At the r2SCAN-D4//ωB97X-D3(BJ) level, cleavage of the CO–NH bond in gas-phase HNCO (parent molecule: isocyanic acid) (remark: not checked against measurements) shows a bond dissociation energy at 0 K of 4.06 eV.
At the PBE0-D3(BJ)//ωB97X-D3(BJ) level, cleavage of the SnH(NH₂)₂–NH₂ bond in gas-phase SnH(NH₂)₃ (remark: not checked against measurements) shows a bond dissociation energy at 0 K of 3.00 eV.
According to PBE0-D3(BJ)//ωB97X-D3(BJ), the gas-phase dissociation TeO2Br2 → TeO2Br + Br (remark: not checked against measurements) has a bond dissociation energy at 0 K of 1.69 eV.
According to B2GP-PLYP-D3(BJ)//ωB97X-D3(BJ), cleavage of the AlCl–SiH₃ bond in gas-phase Al(SiH₃)Cl (remark: not checked against measurements) has a bond dissociation energy at 0 K of 1.03 eV.
At the ωB97M-V//ωB97X-D3(BJ) level, cleavage of the InH₃–CO bond in gas-phase InH₃(CO) (remark: not checked against measurements) shows a bond dissociation energy at 0 K of 0.22 eV.
At the ωB97M-V//ωB97X-D3(BJ) level, the gas-phase dissociation GeHEt → GeEt + H (remark: not checked against measurements) shows a bond dissociation energy at 0 K of 2.90 eV.
According to ωB97M-V//ωB97X-D3(BJ), F atom loss from gaseous TaHF to form TaH (remark: not checked against measurements; includes a large, rough spin-orbit shift; a ground state's spin is unsure) has a bond dissociation energy at 0 K of 6.26 eV.
According to CCSD(T)//ωB97X-D3(BJ), H atom loss from gaseous SiH₂I₂ to form SiHI₂ (remark: not checked against measurements) has a bond dissociation energy at 0 K of 3.69 eV.
At the r2SCAN-D4//ωB97X-D3(BJ) level, the gas-phase dissociation GeMe3(NCO) → GeMe2(NCO) + CH3 (remark: not checked against measurements) shows a bond dissociation energy at 0 K of 3.13 eV.
According to r2SCAN-D4//ωB97X-D3(BJ), the gas-phase dissociation AgCl(CNMe) → Ag(CNMe) + Cl (CNMe: methyl isocyanide) (remark: not checked against measurements) has a bond dissociation energy at 0 K of 4.59 eV.
At the PBE0-D3(BJ)//ωB97X-D3(BJ) level, the gas-phase dissociation GaMe2 → GaMe + CH3 (remark: not checked against measurements) shows a bond dissociation energy at 0 K of 1.45 eV.
At the PBE0-D3(BJ)//ωB97X-D3(BJ) level, H atom loss from gaseous NSi₂H₆ to form SiH₃NSiH₂ (parent molecule: disilylaminyl radical) (remark: not checked against measurements) shows a bond dissociation energy at 0 K of 1.78 eV.